Calculated properties

Q: What does HISS give for interstitial H in amorphous In-Ga-Zn oxide (In:Ga:Zn = 1:2:1) (171-atom sample no. 5) (remark: a learned potential made the glass; the activation energy is too high, to judge by measurements)?
A: The long-range migration barrier from the lowest-energy site, charge state +1 is 1.32 eV.

Q: What does PBEsol on r²SCAN geometries give for the intrinsic stacking fault on (111) in SiC [F-43m] (under 2% compressive biaxial strain in the plane)?
A: The electron potential-energy step across the fault, towards the cation face is 0.205 eV.

Q: What does RPBE on r²SCAN geometries give for a Mg atom occupying an Al lattice site in copper dialuminide [I4/mcm, #140] (rich conditions defined by equilibrium with the elemental solids or by vacancy formation energies falling to zero, other intermetallic or compound phases disregarded) (remark: not checked against measurements)?
A: The heat of solution of bulk magnesium at the Cu-rich limit is -0.07 eV and the heat of solution of bulk magnesium at the Al-rich limit is 0.16 eV.

Q: What does LDA give for Ruddlesden-Popper-type Sr₄Ti₃O₁₀ with calcium substituting for 4 of the strontium atoms in 2 formula units (lowest arrangement found, stress-free, space group Aea2, the ideal Ruddlesden-Popper cell's axes a ≤ b) (remark: not checked against measurements; the Ruddlesden-Popper cell can't hold tilts that may lower it; the cell is polar, so this may be a frozen ferroelectric's response; includes local shifts around the defects)?
A: The ionic polarization calculated from formal charges is 12.3 μC/cm².